First-principles data

At the r2SCAN+rVV10 level, a WTa$_{5}$(101) slab (space group C2/m) shows a work function of 5.0 eV.
According to DFT-r2SCAN, LiBa16Ag7Sc8O32 (space group I4/mmm) has a ρ of 5.59 g/cm^3, an energy relative to competing phases of 11 meV atom⁻¹ and an atomisation energy per atom of 5.50 eV atom⁻¹.
According to DFT-r2SCAN, Mg2Zn (space group Fm-3m) has a ρ of 2.86 g/cm^3, an energy relative to competing phases of 140 meV atom⁻¹, an atomisation energy per atom of 1.57 eV atom⁻¹ and an electronic DOS g(E$_{F}$) of 0.45 per eV per atom.
At the DFT-HSE06 level, LiAs (space group P21/c) shows a calculated smallest valence-to-conduction band separation at the same k-point of 1.22 eV and a calculated band gap including spin-orbit coupling of 0.99 eV.
At the DFT-r2SCAN level, BeGeAs$_{2}$ (space group I$\bar{4}$2d) shows an electronic part of the relative permittivity at the r²SCAN level of 11.08.
According to RPBE, a Pd$_{5}$Te$_{2}$(20$\bar{1}$) slab (space group C2/m) (remark: on (20−1), next to Pd) has a dissociative adsorption barrier of gas-phase CH$_{4}$ (RPBE) of 1.48 eV, an E$_{TS}$ for CH$_{4}$ dissociation in RPBE of 1.48 eV and a dissociative chemisorption energy of CH$_{4}$ with fragments on neighbouring sites at the RPBE level of 1.15 eV.
According to r2SCAN+rVV10, rock-salt CaS (space group Fm-3m) has a shear modulus of elasticity of 44 GPa and a Young's modulus of elasticity of 108 GPa.
At the DFT-r2SCAN level, Mn$_{2}$BaO$_{4}$ (space group P2$_{1}$/m) shows a ρ of 5.33 g/cm^3, an energy relative to competing phases of 22 meV atom⁻¹ and an atomisation energy per atom of 5.25 eV atom⁻¹.